According to HSE06, Mo₂Sb₂O₁₁ (P-1) has a calculated minimum direct energy gap of 2.67 eV.

According to HSE06, Na₄Ge₂Se (Fd-3m) has a calculated minimum direct energy gap of 2.19 eV and a calculated band gap with SOC of 2.09 eV.

At the HSE06 level, Ag₂InGaSe₂S₂ (C2) shows a calculated minimum direct energy gap of 1.56 eV.

According to HSE06, MgBeInAsTe2 (P63mc) has a calculated minimum direct energy gap of 1.99 eV and a calculated band gap with SOC of 1.77 eV.